Relaxed structures from a DFT study of acetylacetone (enol) adsorbed on bare amorphous Al2O3

They can include metastable forms and reference structures, such as a clean host or a free molecule. Learned potentials proposed many of the starting structures, and made any amorphous part.

A slab (Al36C5H14O59), relaxed in r2SCAN+rVV10 with the first 52 atoms held:
114
Lattice="10.3634 0 0 -0.0736 10.699 0 0 0 31" pbc="T T F"
H 0.559 4.656 5
H 9.607 0.713 5.199
H 5.632 10.403 5.731
O 0.467 5.129 5.829
O 9.748 10.666 5.761
H 9.216 6.821 6.071
O 5.081 10.394 6.52
H 5.85 3.325 6.611
H 1.074 0.032 6.696
O 8.667 6.339 6.703
O 9.895 2.857 6.856
O 7.309 9.059 6.923
O 7.394 1.112 7.008
O 5.21 2.731 7.013
O 2.407 3.369 7.13
Al 9.449 4.684 7.081
Al 1.776 5.05 7.104
O 2.843 6.349 7.106
Al 8.641 10.293 7.097
O 1.708 0.529 7.281
Al 1.059 2.227 7.485
Al 5.694 1.061 7.626
O 7.882 4.029 7.639
O 9.609 8.793 7.656
Al 8.473 2.212 7.85
Al 5.698 9.097 7.78
Al 8.071 7.673 7.858
O 3.776 9.044 8.201
Al 3.864 3.176 8.336
O 0.419 4.942 8.326
O 9.387 0.712 8.424
Al 3.141 7.388 8.432
O 4.031 1.361 8.509
O 6.329 7.542 8.528
Al 2.936 10.63 8.5
O 5.972 10.427 8.972
Al 6.879 4.149 9.114
O 0.801 2.328 9.245
O 5.134 4.168 9.174
Al 10.305 8.272 9.16
O 1.593 7.613 9.329
O 9.011 7.104 9.36
O 7.605 2.534 9.503
O 2.728 4.054 9.619
Al 0.226 0.58 9.739
O 4.096 6.629 9.674
Al 0.954 4.024 9.782
O 1.936 10.629 9.955
O 7.274 5.504 10.122
Al 5.875 6.843 10.183
O 9.971 9.604 10.252
Al 4.009 4.947 10.604
Al 5.898 10.11 10.674
Al 8.95 6.052 10.803
Al 8.106 1.83 10.99
O 10.143 4.622 11.015
Al 1.832 7.171 11.046
O 6.306 8.393 11.134
O 9.785 1.377 11.176
O 7.257 0.371 11.479
O 0.103 7.334 11.483
O 4.407 10.536 11.536
O 2.459 5.625 11.622
O 5.205 5.955 11.644
O 4.577 3.467 11.672
Al 2.532 10.362 11.678
O 2.555 8.521 11.901
Al 10.122 9.012 11.947
O 2.358 1.499 12.199
O 7.602 2.808 12.404
Al 0.615 1.391 12.505
O 0.781 10.334 12.538
O 8.529 5.855 12.559
Al 3.511 2.627 12.817
Al 5.928 3.246 12.805
Al 6.93 8.327 12.796
O 8.559 9.056 12.79
Al 9.896 4.661 12.907
Al 7.795 10.624 13.14
O 0.005 2.881 13.199
Al 4.861 0.033 13.312
Al 2.398 5.374 13.388
Al 5.116 6.059 13.36
O 5.017 1.795 13.493
O 6.282 9.837 13.583
Al 2.694 8.377 13.717
O 2.993 3.865 13.849
O 0.725 5.569 13.836
O 6.469 7.072 13.845
Al 8.737 2.63 13.867
O 6.059 4.625 13.871
O 3.529 6.711 13.892
O 3.433 9.92 13.941
O 8.629 0.979 14.211
Al 7.634 5.653 14.183
O 8.707 4.235 14.448
O 1.131 8.18 14.374
Al 0.301 6.846 15.001
O 8.881 6.858 15.175
H 6.811 8.356 15.91
O 7.146 5.811 16.13
C 8.215 6.811 16.434
H 7.419 4.991 16.566
O 0.813 6.35 16.599
C 7.514 8.122 16.708
H 8.265 8.911 16.775
C -0.007 6.106 17.607
C 9.017 6.301 17.576
H 6.978 8.066 17.655
H 8.452 6.15 18.488
H 1.217 4.68 18.588
C 0.687 5.603 18.83
H 1.44 6.33 19.144
H -0.004 5.42 19.65

A slab (Al36C5H14O59), relaxed in r2SCAN+rVV10 with the first 52 atoms held:
114
Lattice="10.3634 0 0 -0.0736 10.699 0 0 0 31" pbc="T T F"
H 0.559 4.656 5
H 9.607 0.713 5.199
H 5.632 10.403 5.731
O 0.467 5.129 5.829
O 9.748 10.666 5.761
H 9.216 6.821 6.071
O 5.081 10.394 6.52
H 5.85 3.325 6.611
H 1.074 0.032 6.696
O 8.667 6.339 6.703
O 9.895 2.857 6.856
O 7.309 9.059 6.923
O 7.394 1.112 7.008
O 5.21 2.731 7.013
O 2.407 3.369 7.13
Al 9.449 4.684 7.081
Al 1.776 5.05 7.104
O 2.843 6.349 7.106
Al 8.641 10.293 7.097
O 1.708 0.529 7.281
Al 1.059 2.227 7.485
Al 5.694 1.061 7.626
O 7.882 4.029 7.639
O 9.609 8.793 7.656
Al 8.473 2.212 7.85
Al 5.698 9.097 7.78
Al 8.071 7.673 7.858
O 3.776 9.044 8.201
Al 3.864 3.176 8.336
O 0.419 4.942 8.326
O 9.387 0.712 8.424
Al 3.141 7.388 8.432
O 4.031 1.361 8.509
O 6.329 7.542 8.528
Al 2.936 10.63 8.5
O 5.972 10.427 8.972
Al 6.879 4.149 9.114
O 0.801 2.328 9.245
O 5.134 4.168 9.174
Al 10.305 8.272 9.16
O 1.593 7.613 9.329
O 9.011 7.104 9.36
O 7.605 2.534 9.503
O 2.728 4.054 9.619
Al 0.226 0.58 9.739
O 4.096 6.629 9.674
Al 0.954 4.024 9.782
O 1.936 10.629 9.955
O 7.274 5.504 10.122
Al 5.875 6.843 10.183
O 9.971 9.604 10.252
Al 4.009 4.947 10.604
Al 5.858 10.121 10.678
Al 8.945 6.015 10.764
Al 8.115 1.854 11.006
O 10.124 4.602 10.991
Al 1.896 7.189 11.06
O 9.788 1.365 11.166
O 6.248 8.404 11.161
O 7.283 0.347 11.383
O 0.171 7.33 11.521
O 2.48 5.621 11.626
O 5.218 5.936 11.641
O 4.388 10.553 11.602
O 4.54 3.464 11.726
Al 2.483 10.377 11.685
Al 10.113 8.988 11.886
O 2.618 8.518 11.97
O 2.253 1.434 12.334
O 7.55 2.695 12.5
O 8.533 5.875 12.485
O 0.792 10.225 12.54
Al 0.412 1.277 12.684
O 8.56 8.978 12.719
Al 3.434 2.598 12.836
Al 6.896 8.353 12.825
Al 5.895 3.232 12.878
Al 9.861 4.602 12.896
Al 7.917 10.61 12.969
O -0.006 2.915 13.241
Al 4.881 0.029 13.377
Al 2.383 5.353 13.393
Al 5.123 6.045 13.361
O 4.945 1.798 13.556
O 6.397 9.949 13.589
O 9.16 0.865 13.767
O 0.699 5.603 13.775
Al 2.753 8.345 13.793
O 2.928 3.835 13.894
O 6.089 4.649 13.923
O 3.533 6.658 13.915
O 6.427 7.098 13.868
Al 8.707 2.589 14.03
Al 7.74 5.767 14.121
O 3.602 9.801 14.141
O 8.708 4.289 14.38
Al -0.001 7.006 14.559
O 1.229 8.147 14.588
O 8.775 6.872 15.073
O 7.5 2.165 15.431
H 6.077 3.331 15.8
H 7.754 9.826 15.903
C 7.136 1.138 16.115
H 2.857 2.307 16.139
H 9.118 0.305 16.169
O 5.178 3.287 16.189
C 8.1 0.043 16.437
C 4.891 2.064 16.545
C 5.818 1.035 16.581
C 3.476 1.893 16.942
H 5.507 0.095 17.015
H 3.228 0.85 17.115
H 7.957 10.506 17.5
H 3.266 2.485 17.837

A slab (Al36C5H14O59), relaxed in r2SCAN+rVV10 with the first 52 atoms held:
114
Lattice="10.3634 0 0 -0.0736 10.699 0 0 0 31" pbc="T T F"
H 0.559 4.656 5
H 9.607 0.713 5.199
H 5.632 10.403 5.731
O 0.467 5.129 5.829
O 9.748 10.666 5.761
H 9.216 6.821 6.071
O 5.081 10.394 6.52
H 5.85 3.325 6.611
H 1.074 0.032 6.696
O 8.667 6.339 6.703
O 9.895 2.857 6.856
O 7.309 9.059 6.923
O 7.394 1.112 7.008
O 5.21 2.731 7.013
O 2.407 3.369 7.13
Al 9.449 4.684 7.081
Al 1.776 5.05 7.104
O 2.843 6.349 7.106
Al 8.641 10.293 7.097
O 1.708 0.529 7.281
Al 1.059 2.227 7.485
Al 5.694 1.061 7.626
O 7.882 4.029 7.639
O 9.609 8.793 7.656
Al 8.473 2.212 7.85
Al 5.698 9.097 7.78
Al 8.071 7.673 7.858
O 3.776 9.044 8.201
Al 3.864 3.176 8.336
O 0.419 4.942 8.326
O 9.387 0.712 8.424
Al 3.141 7.388 8.432
O 4.031 1.361 8.509
O 6.329 7.542 8.528
Al 2.936 10.63 8.5
O 5.972 10.427 8.972
Al 6.879 4.149 9.114
O 0.801 2.328 9.245
O 5.134 4.168 9.174
Al 10.305 8.272 9.16
O 1.593 7.613 9.329
O 9.011 7.104 9.36
O 7.605 2.534 9.503
O 2.728 4.054 9.619
Al 0.226 0.58 9.739
O 4.096 6.629 9.674
Al 0.954 4.024 9.782
O 1.936 10.629 9.955
O 7.274 5.504 10.122
Al 5.875 6.843 10.183
O 9.971 9.604 10.252
Al 4.009 4.947 10.604
Al 8.899 5.955 10.74
Al 5.939 10.16 10.692
Al 8.151 1.938 11.033
O 10.041 4.515 10.955
Al 1.879 7.198 11.049
O 6.345 8.421 11.14
O 9.831 1.396 11.193
O 7.258 0.479 11.514
O 4.431 10.56 11.545
O 2.442 5.628 11.585
O 5.204 5.987 11.646
O 4.654 3.513 11.697
O 0.126 7.394 11.679
Al 2.58 10.385 11.664
O 2.626 8.546 11.846
Al 10.106 9.145 11.948
O 2.422 1.528 12.189
O 7.715 3.18 12.165
Al 0.678 1.405 12.509
O 8.606 5.909 12.544
O 0.839 10.361 12.543
Al 3.597 2.654 12.814
Al 6.076 3.273 12.809
Al 9.6 4.255 12.824
Al 6.904 8.37 12.84
O 8.557 9.143 12.828
Al 7.797 0.029 13.194
Al 4.834 0.046 13.338
O 0.033 2.708 13.426
Al 2.294 5.32 13.361
Al 5.071 6.051 13.367
O 5.082 1.807 13.483
O 0.568 5.314 13.542
Al 10.167 6.881 13.608
O 6.245 9.851 13.587
Al 2.651 8.338 13.665
O 3.007 3.868 13.844
O 6.07 4.662 13.917
O 3.459 6.676 13.867
O 6.441 7.071 13.853
O 3.397 9.889 13.935
Al 7.642 5.651 14.128
O 1.017 8.003 14.094
O 8.278 1.224 14.23
O 8.631 4.182 14.462
Al 9.198 2.559 14.779
O 8.871 6.83 14.854
H 8.72 7.644 15.416
H 2.043 2.025 15.468
H 2.376 0.36 16.04
H 0.42 9.64 16.134
C 1.815 1.272 16.23
O 8.293 8.988 16.172
C 0.342 1.03 16.298
O 9.971 2.142 16.291
C 10.108 10.466 16.327
H 7.162 0.764 16.496
C 8.726 10.104 16.518
C 7.837 0.319 17.23
H 2.14 1.707 17.18
H 8.333 1.118 17.774
H 7.161 10.406 17.902

A slab (Al36C5H14O59), relaxed in r2SCAN+rVV10 with the first 52 atoms held:
114
Lattice="10.3634 0 0 -0.0736 10.699 0 0 0 31" pbc="T T F"
H 0.559 4.656 5
H 9.607 0.713 5.199
H 5.632 10.403 5.731
O 0.467 5.129 5.829
O 9.748 10.666 5.761
H 9.216 6.821 6.071
O 5.081 10.394 6.52
H 5.85 3.325 6.611
H 1.074 0.032 6.696
O 8.667 6.339 6.703
O 9.895 2.857 6.856
O 7.309 9.059 6.923
O 7.394 1.112 7.008
O 5.21 2.731 7.013
O 2.407 3.369 7.13
Al 9.449 4.684 7.081
Al 1.776 5.05 7.104
O 2.843 6.349 7.106
Al 8.641 10.293 7.097
O 1.708 0.529 7.281
Al 1.059 2.227 7.485
Al 5.694 1.061 7.626
O 7.882 4.029 7.639
O 9.609 8.793 7.656
Al 8.473 2.212 7.85
Al 5.698 9.097 7.78
Al 8.071 7.673 7.858
O 3.776 9.044 8.201
Al 3.864 3.176 8.336
O 0.419 4.942 8.326
O 9.387 0.712 8.424
Al 3.141 7.388 8.432
O 4.031 1.361 8.509
O 6.329 7.542 8.528
Al 2.936 10.63 8.5
O 5.972 10.427 8.972
Al 6.879 4.149 9.114
O 0.801 2.328 9.245
O 5.134 4.168 9.174
Al 10.305 8.272 9.16
O 1.593 7.613 9.329
O 9.011 7.104 9.36
O 7.605 2.534 9.503
O 2.728 4.054 9.619
Al 0.226 0.58 9.739
O 4.096 6.629 9.674
Al 0.954 4.024 9.782
O 1.936 10.629 9.955
O 7.274 5.504 10.122
Al 5.875 6.843 10.183
O 9.971 9.604 10.252
Al 4.009 4.947 10.604
Al 5.891 10.128 10.689
Al 8.931 6.004 10.776
Al 8.108 1.878 11.018
O 10.102 4.556 11.001
Al 1.874 7.195 11.047
O 9.805 1.39 11.18
O 6.269 8.409 11.174
O 7.306 0.346 11.421
O 0.152 7.329 11.524
O 2.454 5.619 11.594
O 5.212 5.952 11.632
O 4.4 10.549 11.611
Al 2.49 10.342 11.672
O 4.485 3.558 11.85
Al 10.083 8.991 11.89
O 2.641 8.487 11.963
O 2.258 1.387 12.31
O 7.497 2.822 12.326
O 8.511 5.839 12.501
O 0.811 10.186 12.537
Al 0.4 1.229 12.692
Al 3.456 2.513 12.79
Al 6.913 8.382 12.85
O 8.566 9.023 12.771
Al 5.946 3.229 12.939
Al 9.752 4.478 12.875
Al 7.909 10.677 13.049
Al 2.313 5.386 13.327
Al 5.147 6.064 13.343
Al 4.879 0.009 13.393
O 0.209 2.892 13.39
O 4.911 1.791 13.576
O 6.396 9.965 13.63
O 0.634 5.527 13.726
O 9.23 0.894 13.773
H 1.59 3.338 13.85
O 2.565 3.688 13.808
Al 2.743 8.31 13.785
O 3.517 6.57 13.908
O 6.437 7.105 13.863
O 6.04 4.665 13.974
Al 7.71 5.69 14.144
O 3.609 9.75 14.141
O 8.689 4.183 14.35
Al 10.309 6.938 14.512
O 1.215 8.042 14.538
Al 9.101 2.507 14.604
O 8.756 6.765 15.104
O 7.466 1.99 15.35
O 10.067 2.236 16.114
H 5.741 10.59 16.253
H 5.206 1.542 16.364
C 7.323 1.361 16.455
C 5.952 0.854 16.759
C 9.686 1.562 17.138
C 8.379 1.12 17.344
H 1.136 0.615 17.655
H 5.802 0.692 17.824
C 0.393 1.26 18.133
H 8.165 0.567 18.247
H 0.903 2.185 18.406
H 0.009 0.768 19.023

A slab (Al36C5H14O59), relaxed in r2SCAN+rVV10 with the first 52 atoms held:
114
Lattice="10.3634 0 0 -0.0736 10.699 0 0 0 31" pbc="T T F"
H 0.559 4.656 5
H 9.607 0.713 5.199
H 5.632 10.403 5.731
O 0.467 5.129 5.829
O 9.748 10.666 5.761
H 9.216 6.821 6.071
O 5.081 10.394 6.52
H 5.85 3.325 6.611
H 1.074 0.032 6.696
O 8.667 6.339 6.703
O 9.895 2.857 6.856
O 7.309 9.059 6.923
O 7.394 1.112 7.008
O 5.21 2.731 7.013
O 2.407 3.369 7.13
Al 9.449 4.684 7.081
Al 1.776 5.05 7.104
O 2.843 6.349 7.106
Al 8.641 10.293 7.097
O 1.708 0.529 7.281
Al 1.059 2.227 7.485
Al 5.694 1.061 7.626
O 7.882 4.029 7.639
O 9.609 8.793 7.656
Al 8.473 2.212 7.85
Al 5.698 9.097 7.78
Al 8.071 7.673 7.858
O 3.776 9.044 8.201
Al 3.864 3.176 8.336
O 0.419 4.942 8.326
O 9.387 0.712 8.424
Al 3.141 7.388 8.432
O 4.031 1.361 8.509
O 6.329 7.542 8.528
Al 2.936 10.63 8.5
O 5.972 10.427 8.972
Al 6.879 4.149 9.114
O 0.801 2.328 9.245
O 5.134 4.168 9.174
Al 10.305 8.272 9.16
O 1.593 7.613 9.329
O 9.011 7.104 9.36
O 7.605 2.534 9.503
O 2.728 4.054 9.619
Al 0.226 0.58 9.739
O 4.096 6.629 9.674
Al 0.954 4.024 9.782
O 1.936 10.629 9.955
O 7.274 5.504 10.122
Al 5.875 6.843 10.183
O 9.971 9.604 10.252
Al 4.009 4.947 10.604
Al 5.858 10.151 10.681
Al 8.926 6.013 10.766
O 10.121 4.601 10.957
Al 8.112 1.9 11.051
Al 1.87 7.191 11.06
O 6.235 8.423 11.148
O 9.791 1.383 11.163
O 7.265 0.384 11.422
O 2.446 5.621 11.625
O 5.209 5.954 11.636
O 0.126 7.322 11.559
O 4.376 10.562 11.596
Al 2.478 10.388 11.679
O 4.571 3.485 11.764
O 2.613 8.515 11.943
Al 10.084 9.009 11.893
O 2.236 1.458 12.33
O 7.605 2.762 12.535
O 8.527 5.71 12.513
O 0.805 10.22 12.518
Al 0.399 1.265 12.689
O 8.523 8.976 12.723
Al 3.434 2.614 12.842
Al 9.889 4.525 12.778
Al 6.841 8.396 12.819
Al 5.933 3.192 12.957
Al 7.884 10.634 13.019
O 10.317 2.914 13.283
Al 5.089 6.034 13.349
Al 4.851 0.039 13.374
Al 2.353 5.357 13.396
O 4.905 1.791 13.564
O 6.36 9.955 13.606
O 9.231 0.783 13.753
O 0.641 5.535 13.758
O 6.406 7.104 13.829
Al 2.73 8.346 13.759
O 2.929 3.858 13.893
O 6.091 4.673 13.938
O 3.506 6.661 13.908
Al 7.648 5.761 14.097
O 3.573 9.794 14.12
Al 8.873 2.439 14.346
Al 10.302 7.004 14.42
O 1.177 8.122 14.488
O 8.632 4.251 14.638
O 7.262 1.96 15.133
O 8.766 6.765 15.054
H 9.185 4.534 15.376
O 9.821 2.268 15.938
H 5.483 0.035 16.141
H 4.987 1.721 16.229
C 7.091 1.414 16.285
C 5.699 0.996 16.622
C 9.448 1.618 16.971
C 8.132 1.191 17.186
H 0.839 0.597 17.527
H 5.566 0.865 17.694
C 0.153 1.324 17.972
H 7.902 0.687 18.113
H 0.732 2.228 18.165
H 10.121 0.92 18.901
